DFT results

antipolar orthorhombic (Pbca) HfO2 with N on 3.12% of the anion sites and F on 3.12% of the anion sites, stress-free, Hf32O60N2F2 cell by r2SCAN+rVV10 (remark: not checked against measurements) -> energy relative to the polar o-phase (Pca2_1) -18.0 meV per formula unit
(Ge, Ti):Hf0.5Zr0.5O2, antipolar orthorhombic Pbca, Ge/(all cations) = 3.12%, Ti/(all cations) = 3.12%, stress-free, one quasi-random Hf15Zr15GeTiO64 cell by DFT (LDA) (remark: not checked against measurements) -> energy relative to the polar o-phase (Pca2_1) -7.3 meV per formula unit
(La, V) co-doped monoclinic HfO2 (P21/c) with 6.25% La and 6.25% V on the cation sites, stress-free, one quasi-random Hf28La2V2O64 cell by DFT-PBEsol (remark: not checked against measurements) -> energy relative to the polar o-phase (Pca2_1) -38.6 meV per formula unit
centrosymmetric orthorhombic (Pbcn) HfO2 with Tm dopants on 6.25% of the metal sites and dopant-compensating vacancies on 1.56% of the O sites, stress-free, one quasi-random Hf30Tm2O63 cell by DFT-r2SCAN (remark: not checked against measurements) -> energy relative to the polar o-phase (Pca2_1) 50.2 meV per formula unit
Sr-doped antipolar o-ZrO2 (Pbca), Sr on 3.12% of cation sites, 1.56% compensating and 3.12% uncompensated V_O as fractions of O sites, stress-free, one quasi-random Zr31SrO61 cell by DFT (LDA) (remark: not checked against measurements) -> energy relative to the polar o-phase (Pca2_1) -11.9 meV per formula unit
monoclinic (P21/c) ZrO2 with Tm on 12.5% of the cation sites and compensating vacancies on 3.12% of the O sites, stress-free, one quasi-random Zr28Tm4O62 cell by DFT-PBEsol (remark: not checked against measurements) -> energy relative to the polar o-phase (Pca2_1) -34.8 meV per formula unit
HfO2 in the tetragonal P42/nmc phase with 6.25% barium and 12.5% tantalum substitution on the cation sublattice, stress-free, one quasi-random Hf26Ta4Ba2O64 cell by HSE06 on r2SCAN+rVV10 geometries (remark: the same calculation in r2SCAN+rVV10 missed its lab check; the tetragonal cell is distorted, and is tetragonal only on average) -> energy relative to the polar o-phase (Pca2_1) 11.3 meV per formula unit
tetragonal (P42/nmc) ZrO2 with Mg on 3.12% of the cation sites, compensating vacancies on 1.56% of the O sites and uncompensated vacancies on 1.56% of the O sites, stress-free, one quasi-random Zr31MgO62 cell by HSE06 on r2SCAN+rVV10 geometries (remark: the same calculation in r2SCAN+rVV10 missed its lab check) -> energy relative to the polar o-phase (Pca2_1) 17.4 meV per formula unit
tetragonal P42/nmc ZrO2 with Tb substituting 6.25% of the cation sites and charge-compensating vacancies on 1.56% of the O sites, stress-free, one quasi-random Zr30Tb2O63 cell by DFT-PBEsol (remark: the same calculation in r2SCAN+rVV10 missed its lab check) -> energy relative to the polar o-phase (Pca2_1) -2.4 meV per formula unit
P21/c-phase ZrO2 with 12.5% of cation sites Y, 6.25% of cation sites Ge and 3.12% of O sites vacant to compensate charge, stress-free, one quasi-random Zr26Y4Ge2O62 cell by DFT-PBEsol (remark: not checked against measurements; the polar phase is strongly distorted) -> energy relative to the polar o-phase (Pca2_1) -14.6 meV per formula unit
C-substituted t-phase HfO2 (space group P42/nmc), 3.12% of anion sites C, 3.12% of O sites vacant for charge compensation, stress-free, Hf32C2O60 cell by DFT-r2SCAN (remark: the same calculation in r2SCAN+rVV10 missed its lab check; the tetragonal cell is distorted, and is tetragonal only on average) -> energy relative to the polar o-phase (Pca2_1) -16.2 meV per formula unit
tetragonal (P42/nmc) ZrO2 with S on 1.56% of the anion sites, stress-free, Zr32O63S cell by DFT (LDA) (remark: the same calculation in r2SCAN+rVV10 missed its lab check) -> energy relative to the polar o-phase (Pca2_1) 33.0 meV per formula unit
tetragonal (P42/nmc) HfO2 with La on 3.12% of the cation sites and H on 1.56% of the anion sites, stress-free, one quasi-random Hf31LaO63H cell by DFT-r2SCAN (remark: the same calculation in r2SCAN+rVV10 missed its lab check) -> energy relative to the polar o-phase (Pca2_1) 82.0 meV per formula unit
(Sc, V):ZrO2, antipolar orthorhombic Pbca, Sc/(all cations) = 6.25%, V/(all cations) = 6.25%, stress-free, one quasi-random Zr28Sc2V2O64 cell by DFT (LDA) (remark: not checked against measurements) -> energy relative to the polar o-phase (Pca2_1) -6.3 meV per formula unit
(Mg, Nb) co-doped monoclinic Hf0.5Zr0.5O2 (P21/c) with 6.25% Mg and 12.5% Nb on the cation sites, stress-free, one quasi-random Hf13Zr13Nb4Mg2O64 cell by DFT-PBEsol (remark: not checked against measurements) -> energy relative to the polar o-phase (Pca2_1) -68.2 meV per formula unit
monoclinic ZrO2:S (P21/c, S on 6.25% of anion sites), stress-free, Zr32O60S4 cell by DFT-r2SCAN (remark: not checked against measurements) -> energy relative to the polar o-phase (Pca2_1) -67.8 meV per formula unit